When ordered Cd0.25Zn0.75Se0.5Te0.5 (P3m1) is calculated with PET-MAD-S 1.6 (machine-learned potential) (remark: without LO-TO splitting), the highest Γ-point phonon frequency is 223 1/cm.

We ran HSE06+D3(BJ) on Te4Sb3AsI4 (Cm) (remark: without LO-TO splitting) and found that its highest Γ-point phonon frequency is 205 1/cm.

We ran r²SCAN on AuIn2 (Fm-3m) (remark: without LO-TO splitting) and found that its highest Γ-point phonon frequency is 119 1/cm.

We ran SevenNet-l3i5 (machine-learned potential) on ZrIrAuAl (F-43m) (remark: without LO-TO splitting) and found that its highest Γ-point phonon frequency is 214 1/cm.